Simulation summary

Calculations on RbBSe3 (001) (#14) (d_slab = 8.9 Å) with r²SCAN yield a conduction band minimum below the vacuum level of 2.84 eV.